Simulation summary

An O atom (bonded to 2 In, 1 Ga and 1 Zn; 3.92 Å from the defect) at interstitial H (charge +1; as a hydroxyl; nearest metals Ga at 2.3 Å, Zn at 2.4 Å, Zn at 2.5 Å, Ga at 2.6 Å and Zn at 3.2 Å) in a-InGaZnO4 obtained at a quenching rate of 3 K ps⁻¹ was studied in HSE06 on r2SCAN geometries (remark: such values missed their lab check; a learned potential made the glass; the sign means little, as η is near 1), where its nuclear quadrupole coupling constant C_Q of ¹⁷O equals 2.55 MHz.